rev-vdW-DF2 predicts that solid Nb(NEt2)5 (molecular crystal, space group P1, 3 formula units per primitive cell) (remark: this method missed its lab check on differences between like compounds; this functional's sublimation energies depend on the pseudopotentials) has an energy of sublimation in the static-lattice approximation of 139.8 kJ/mol, a Δ_subH at 298 K (approximated by static Δ_subE − 2RT) of 134.8 kJ/mol, an intermolecular cohesive energy (molecules fixed in their crystal conformation) of 145.1 kJ/mol and an energy of the gas-phase optimised molecule relative to the isolated molecule in its crystal conformation of -5.3 kJ/mol. LAK on r²SCAN geometries gives an O atom (neighbours Ga at 1.87 Å (which has 4 O), In at 2.17 Å (5 O), In at 2.21 Å (6 O); 2.96 Å from the defect) at an O vacancy (charge 0; the missing O was bonded to 1 In, 1 Ga and 2 Zn; nearest metals Ga at 1.7 Å, Zn at 1.8 Å, Zn at 1.9 Å, In at 2.6 Å and Ga at 3.3 Å) in non-crystalline In–Ga–Zn oxide with [In]:[Ga]:[Zn] = 3:1:2 (remark: such values missed their lab check; a learned potential made the glass) a nuclear quadrupole coupling constant C_Q of ¹⁷O of 3.61 MHz and an asymmetry parameter of the nuclear quadrupole interaction of 0.39. DFT-HSE06 gives diffusion of the O self-interstitial in bulk rock-salt MgO (charge state -2) (remark: not checked against measurements; no finite-size charge correction) an activation energy for migration of 0.33 eV. B2GP-PLYP-D3(BJ)//ωB97X-D3(BJ) predicts that dissociative ionization of gaseous HCl by electron impact to form Cl⁺ + H + 2 e⁻ (remark: not checked against measurements) has a reaction threshold energy from thermochemistry at 0 K of 17.14 eV.